Within r2SCAN+rVV10, P-3m1 Ag2F(01-11) on Fm-3m HfO2(111) is found to have a d_min (film–substrate) of 2.05 Å and an interface dipole (ID) of -0.48 eV.

Within r2SCAN+rVV10, a marcasite-type CuSe2(010)/tetragonal Ba3SiO5(112) junction is found to have a d_min (film–substrate) of 2.90 Å and an interface dipole (ID) of 2.52 eV.

Within r2SCAN+rVV10, a tetragonal MoSi2(101)/tetragonal BPO4(100) junction is found to have a d_min (film–substrate) of 2.78 Å and an interface dipole (ID) of 0.35 eV.

P4/mmm CoPt(101) on I41/amd NbBO4(110) was studied in r2SCAN+rVV10, where its d_min (film–substrate) equals 1.94 Å.

a hexagonal La(0001)/trigonal Ge2Sb2Te5(0001) junction was studied in r2SCAN+rVV10, where its d_min (film–substrate) equals 3.02 Å and its interface dipole (ID) equals -1.08 eV.

a hexagonal TaSi2(0001)/triclinic In4Sn3O12(001) junction was studied in r2SCAN+rVV10, where its d_min (film–substrate) equals 1.70 Å and its interface dipole (ID) equals -0.76 eV.

Within r2SCAN+rVV10, a tetragonal Ba2Nb5O9(001)/cubic Cu3NbSe4(100) junction is found to have a d_min (film–substrate) of 1.88 Å.

a tetragonal TiSb2(112)/tetragonal MgF2(101) junction was studied in r2SCAN+rVV10, where its d_min (film–substrate) equals 2.17 Å and its interface dipole (ID) equals 0.62 eV.

a CrB-type NiB(110)/hexagonal CaTa4O11(10-12) junction was studied in r2SCAN+rVV10, where its d_min (film–substrate) equals 1.43 Å.

Within r2SCAN+rVV10, a tetragonal TiAl(101)/orthorhombic Gd3GaO6(110) junction is found to have a d_min (film–substrate) of 1.87 Å and an interface dipole (ID) of 1.94 eV.

C2/m NbAs2(20-1) on F-43m CdTe(110) was studied in r2SCAN+rVV10, where its d_min (film–substrate) equals 2.62 Å and its interface dipole (ID) equals 0.73 eV.

Within r2SCAN+rVV10, a hexagonal NbN(10-10)/cubic SiC2N4(100) junction is found to have a d_min (film–substrate) of 1.76 Å and an interface dipole (ID) of -1.72 eV.

a fcc Pt(111)/orthorhombic InGaN2(010) [wurtzite (10-10)] junction was studied in r2SCAN+rVV10, where its d_min (film–substrate) equals 2.08 Å and its interface dipole (ID) equals 1.13 eV.

a rock-salt ThP(100)/cubic RbF(100) junction was studied in r2SCAN+rVV10, where its d_min (film–substrate) equals 2.73 Å and its interface dipole (ID) equals 3.07 eV.

a cubic HoTe(100)/tetragonal Rb2CaH4(001) junction was studied in r2SCAN+rVV10, where its d_min (film–substrate) equals 2.51 Å and its interface dipole (ID) equals 2.40 eV.

Within r2SCAN+rVV10, a hexagonal Hf(10-11)/orthorhombic FeSe2(001) junction is found to have a d_min (film–substrate) of 2.41 Å and an interface dipole (ID) of -0.74 eV.

Within r2SCAN+rVV10, a cubic ScAs(100)/orthorhombic BaI2(100) junction is found to have a d_min (film–substrate) of 3.07 Å and an interface dipole (ID) of -0.22 eV.

Within r2SCAN+rVV10, a tetragonal YSi2(103)/zircon-type TbPO4(110) junction is found to have a d_min (film–substrate) of 2.26 Å and an interface dipole (ID) of 0.21 eV.

an orthorhombic OsP2(010)/SiO2(101) [P41212] junction was studied in r2SCAN+rVV10, where its d_min (film–substrate) equals 2.12 Å and its interface dipole (ID) equals -2.10 eV.

Within r2SCAN+rVV10, P63/mmc Zr(10-11) on C2/c Y2SiO5(11-1) is found to have a d_min (film–substrate) of 2.02 Å and an interface dipole (ID) of 2.09 eV.

Pm-3m MgAu(110) on P42/mnm MgF2(110) was studied in r2SCAN+rVV10, where its d_min (film–substrate) equals 2.03 Å and its interface dipole (ID) equals 0.06 eV.

Within r2SCAN+rVV10, an AuCu3-type TmIn3(100)/monoclinic GdNbO4(110) junction is found to have a d_min (film–substrate) of 2.16 Å and an interface dipole (ID) of 1.82 eV.

a cubic LuPd(110)/orthorhombic InSbS3(001) junction was studied in r2SCAN+rVV10, where its d_min (film–substrate) equals 2.48 Å and its interface dipole (ID) equals -1.00 eV.

Within r2SCAN+rVV10, a cubic YPd3(100)/tetragonal Cu2CdGeSe4(001) junction is found to have a d_min (film–substrate) of 2.51 Å and an interface dipole (ID) of -1.07 eV.